{"formula": "interstitial O atom close to the interface of amorphous SiO2 with single-layer MoS2", "case": "7.8 Å into amorphous SiO2 from interface 2, bonded to 1 O + 1 Si at charge 0 and to 2 Si at charge -2", "xc": "TASK", "remark": "one site in one model; shallow levels aren't counted", "stable charge state with the Fermi level at the VBM of monolayer MoS2 [e]": 0.00, "energetically most favourable defect charge with the Fermi level at the CB edge of a single MoS2 layer [e]": -2}